DFT results

zirconium orthosilicate (ZrSiO4) (No. 141), vanadium incorporated on the zirconium sublattice by DD-RSH-CAM (remark: the carriers may be the host's own; a charge may not be stable; this method missed its lab check) => lowest stable charge state -3 e
magnesium aluminum oxide spinel, K_Al defect by HSE06 => lowest stable charge state -2 e
silicon carbodiimide nitride (Si2CN4) (No. 41), Re_C defect by HSE06 (remark: the carriers may be the host's own; a charge may not be stable) => lowest stable charge state -3 e
ordered Sc0.125Al0.875N (No. 8), P_i defect, ordered alloy by HSE06 (remark: a lower state may be missing; the guest may have taken a host atom's site; a charge may not be stable; this method missed its lab check) => lowest stable charge state -3 e